Computed values

r2SCAN+rVV10 run on hydroxylated α-cristobalite SiO2(101) (single silanols, 4.9 OH/nm²), band of the O-H stretch of OH bonded to Zr (the highest in wavenumber of 3 such; one mode per cell) at the reacting site before the step Zr-O-H* + Hf(NMe2)4 → Zr-O-Hf(NMe2)3* + HNMe2 (earlier: ZrCl4 binds at O-H and loses Cl as HCl, then H2O replaces the grafted group's Cl with OH, releasing HCl (three times)), simulation cell of 1.6 nm² (remark: such values missed their lab check in r2SCAN+rVV10) finished: wave number (harmonic) = 3917 1/cm, Morse-corrected vibrational frequency = 3731 1/cm, harmonic band position after H → D exchange = 2856 1/cm
r²SCAN run on wurtzite gallium nitride, B(Ga)-N(i), charge 0, Cs symmetry, local vibrational mode: the highest of 10, an asymmetric N-N-B stretch finished: wave number within the harmonic approximation = 1295 1/cm, harmonic frequency ω with nitrogen-15 substituted for the defect's nitrogen-14 atom = 1269 1/cm, ω_harm (defect B: ¹¹B → ¹⁰B) = 1302 1/cm, harmonic LVM frequency (¹⁵N instead of ¹⁴N on one atom 1.36 Å away from the defect nitrogen) = 1283 1/cm
rev-vdW-DF2 run on amorphous InGaZnO4 with no adsorbates, band of the symmetric Zn-O stretch of O bonded to Al and three Zn (mixed with the motion of the slab's own bonds; one mode per cell) at the reacting site before the step AlMe2* → AlMe* + Me* (earlier: AlMe3 monomer dissociates at its bond to Me), simulation cell of 1.2 nm² (remark: such values missed their lab check in r2SCAN+rVV10; one small patch, and a learned potential made the glass; less sure, as it couples to atoms that were held) finished: wave number (harmonic) = 504 1/cm
rev-vdW-DF2 run on β-Si3N4(0001) covered with NH2 (6.0 nm⁻²) and NH (6.0 nm⁻²), band of the wag of NH2 bonded to Hf and Si (the higher in wavenumber of 2 such; one mode per cell) at the reacting site after the step N-H* + N-Hf(NH2)3* → (N)2Hf(NH2)2* + NH3 (earlier: HfCl4 binds at N-H and loses Cl as HCl, then NH3 replaces the grafted group's Cl with NH2, releasing HCl (three times)), simulation cell of 1.5 nm² (remark: such values missed their lab check in r2SCAN+rVV10; the product may have lower forms) finished: wave number (harmonic) = 848 1/cm
rev-vdW-DF2 run on hydroxylated monoclinic HfO2(-111), with 2.3 terminal OH and 2.3 bridging OH per nm², band of the O-H stretch of OH bonded to two Hf (one mode per cell) at the reacting site after the step O-H* + RuCp2 → O-Ru(C5H5)* + CpH, 1.3 nm² cell (remark: such values missed their lab check in r2SCAN+rVV10; the product may have lower forms) finished: wave number (harmonic) = 3620 1/cm
PBEsol at r2SCAN's lattice run on zinc-blende indium phosphide (space group F-43m), C(P)-Vac(P), charge +2, Cs symmetry, local vibrational mode: the 2nd highest of 3 finished: harmonic vibrational frequency (64-site supercell, single k-point) = 533 1/cm
r2SCAN+rVV10 run on clean Si(001)-2×1, band of the rock of BH2 bonded to Si and Sn (one mode per cell) at the reacting site after the step BH3(g) → BH2* + H* (at the two atoms of one dimer (bare Si and bare Sn)), 2.4 nm² cell (remark: the product may have lower forms) finished: wave number (harmonic) = 548 1/cm, harmonic band position after H → D exchange = 413 1/cm
r2SCAN+rVV10 run on bare Mo(110) surface, band of the bend of CH bonded to two C and two Mo (mixed with the C-C stretch of CH bonded to two C and two Mo; the 5th highest in wavenumber of 7 such; 2 modes per cell) at the reacting site after the step RuCp2 → Ru(C5H5)* + C5H5*, simulation cell of 1.1 nm² (remark: such values missed their lab check in r2SCAN+rVV10; the product may have lower forms) finished: intensity-weighted mean harmonic frequency = 924 1/cm, harmonic band position after H → D exchange = 737 1/cm
r2SCAN+rVV10 run on α-Al2O3(0001) (hydroxylated, bridging OH: 15.3 nm⁻²), loss peak (mostly the O-H stretch of hydrogen-bonded OH bonded to two Al; the higher in wavenumber of 2 such) in the infrared difference spectrum (after less before, reacting groups only, field normal to the surface, 20 cm-1 line width) of the step O-H* + O-Hf(OH)3* → (O)2Hf(OH)2* + H2O (earlier: HfCl4 binds at O-H and loses Cl as HCl, then H2O replaces the grafted group's Cl with OH, releasing HCl (three times)), simulation cell of 1.4 nm² (remark: such values missed their lab check in r2SCAN+rVV10; the product may have lower forms) finished: wave number (harmonic) = 3676 1/cm